tetragonal LaCuRhGe2 (100) [I-4m2, no. 119], t_film = 6.3 Å by HSE03 -> density of states within about 0.2 eV of the Fermi level 0.458 states/eV per atom
YMn2Ga4 [I4/mmm], (101) surface, 4.0 Å film by r²SCAN -> density of states within about 0.2 eV of the Fermi level 0.523 states/eV per atom, spin polarisation near the Fermi level 16.54 %, largest spin moment on one atom 4.238 μB
cubic Nb2CrMn (110) [Fm-3m, no. 225], t_film = 8.6 Å by LDA -> density of states within about 0.2 eV of the Fermi level 1.145 states/eV per atom, spin polarisation near the Fermi level -2.11 %, largest spin moment on one atom 1.607 μB
LaPtGa2, (001)-oriented slab, around 9 Å in thickness, indices relative to the ordered structure's axes, outermost Ga exchanged for Sn by HSE -> density of states within about 0.2 eV of the Fermi level 0.600 states/eV per atom
ScHfRuCo [P4mm] by r²SCAN -> density of states within about 0.2 eV of the Fermi level 0.340 states/eV per atom, mean Fermi velocity 5.185 10⁵ m/s, spin polarisation near the Fermi level 29.81 %, shear modulus (Hill average) 81.04 GPa, Young's modulus (Hill average) 205.7 GPa, elastic constant C11 298.1 GPa
B2 VRu [Pm-3m], (110) surface, 4.2 Å film by GGA-PBEsol -> density of states within about 0.2 eV of the Fermi level 1.149 states/eV per atom
tetragonal BaYCo4P4 [P4/mmm, no. 123] by r²SCAN -> density of states within about 0.2 eV of the Fermi level 0.746 states/eV per atom, shear modulus (Hill average) 72.29 GPa, Young's modulus (Hill average) 180.0 GPa, elastic constant C11 249.3 GPa, elastic constant C12 62.44 GPa, elastic constant C13 76.39 GPa
ZrAuIn, (10-10) film, about 12 Å thick (on the ordered crystal's own axes), with Cu for the outermost Au by r²SCAN -> density of states within about 0.2 eV of the Fermi level 0.412 states/eV per atom, spin polarisation near the Fermi level 0.99 %, largest spin moment on one atom 0.563 μB
rhombohedral Ni2CuAl5 (11-20) [R3m, no. 160], t_film = 4.2 Å by r²SCAN -> density of states within about 0.2 eV of the Fermi level 0.699 states/eV per atom
tetragonal MgSc3Fe2 (110) [P4/mmm, no. 123], t_film = 11.0 Å by LDA (remark: doubtful: the result may owe much to the strain of another method's geometry) -> density of states within about 0.2 eV of the Fermi level 1.164 states/eV per atom, spin polarisation near the Fermi level -20.83 %
EuRu2As2 [I4/mmm] by r²SCAN -> density of states within about 0.2 eV of the Fermi level 0.594 states/eV per atom, spin polarisation near the Fermi level 50.92 %, largest spin moment on one atom 6.463 μB
rhombohedral NiCu3 (11-20) [R-3m, no. 166], t_film = 6.2 Å by SOGGA -> density of states within about 0.2 eV of the Fermi level 0.764 states/eV per atom
rhombohedral ScSnO2 [R-3m, no. 166] by MS1 -> density of states within about 0.2 eV of the Fermi level 0.102 states/eV per atom
tetragonal Ta8Ir (110) [I4/mmm, no. 139], t_film = 6.8 Å by HSE12s -> density of states within about 0.2 eV of the Fermi level 0.764 states/eV per atom
tetragonal Sr4Au2N (100) [I4/mmm, no. 139], t_film = 10.1 Å by rev-vdW-DF2 (remark: doubtful) -> density of states within about 0.2 eV of the Fermi level 0.477 states/eV per atom
orthorhombic RuNiAl (001) [Cmcm, no. 63], t_film = 5.7 Å by GGA-PBEsol -> density of states within about 0.2 eV of the Fermi level 1.097 states/eV per atom
trigonal Rh2Ga2Ge (10-10) [P-3m1, no. 164], t_film = 3.6 Å by HSE -> density of states within about 0.2 eV of the Fermi level 0.535 states/eV per atom
tetragonal ordered Hf0.5Ti1.5Cu (110) [P4mm, no. 99], t_film = 4.2 Å by r²SCAN+SOC -> density of states within about 0.2 eV of the Fermi level 1.586 states/eV per atom
YPd2Ga, (100) film, about 7 Å thick, with Si for the outermost Ga by HSE (remark: doubtful: the average over energy may be far from the value at the Fermi level itself, and can even change the other way) -> density of states within about 0.2 eV of the Fermi level 0.430 states/eV per atom
rhombohedral CaLa2P [R-3m, no. 166] by vdW-DF-C09 -> density of states within about 0.2 eV of the Fermi level 1.289 states/eV per atom, mean Fermi velocity 2.090 10⁵ m/s
TaPt5, (110) film, about 14 Å thick ({311} on the underlying cubic axes), with Pd for the outermost Pt by HISS -> density of states within about 0.2 eV of the Fermi level 0.402 states/eV per atom
TiV2, (10-10) film, about 13 Å thick, with Zn for the outermost V by HSE -> density of states within about 0.2 eV of the Fermi level 0.896 states/eV per atom
tetragonal MnGaSn (001) [I4/mmm, no. 139], t_film = 6.1 Å by HSE -> density of states within about 0.2 eV of the Fermi level 0.352 states/eV per atom, spin polarisation near the Fermi level 6.62 %, largest spin moment on one atom 4.029 μB
tetragonal Zr2TiNbN4 (110) [P4mm, no. 99], t_film = 11.1 Å by r²SCAN -> density of states within about 0.2 eV of the Fermi level 0.359 states/eV per atom